crystal & case & functional & remark & result \\
\hline
a-SiO$_{2}$ with a surface OH coverage of 4.1 per nm² & reaction O-[C4H12NSi]* + Hf(MeCp)2Me2 → O-Hf(MeCp)2Me* + [C4H12NSi]Me (Hf(MeCp)2Me2 = dimethylbis(methylcyclopentadienyl)hafnium) at a full inhibitor layer of bis(dimethylamino)dimethylsilane (bound by SiMe2(NMe2)2 + H* → SiC4H12N* + C2H7N; 2.1 per nm²), in-plane cell area 1.45 nm² & optB88-vdW//r2SCAN+rVV10 & not checked against measurements; a higher saddle may lie on the way; from a constrained structure, not a true saddle; one patch of a glass that a learned potential made; the slab has a lower form & transition-state energy (relative to the separated reactants) 1.60 eV; activation barrier (from the adsorbed state) 2.82 eV \\
amorphous InGaZnO$_{4}$ generated with a cooling rate of 270 K/ps & In atom (neighbours O at 2.04, 2.11, 2.15, 2.16 and 2.21 Å; nearest metal In at 3.13 Å; 2.56 Å from the defect) at an O vacancy (charge +1; the missing O was bonded to 2 In and 1 Ga; nearest metals Ga at 2.0 Å, In at 2.3 Å, In at 2.6 Å, Zn at 2.8 Å and In at 3.1 Å) & HSE06 on r2SCAN geometries & a learned potential made the glass; this form is never the stable one in HSE06 & net s spin on the atom (in its PAW sphere) 0.005 electrons; net p spin on the atom (in its PAW sphere) 0.003 electrons; net d spin on the atom (in its PAW sphere) 0.002 electrons \\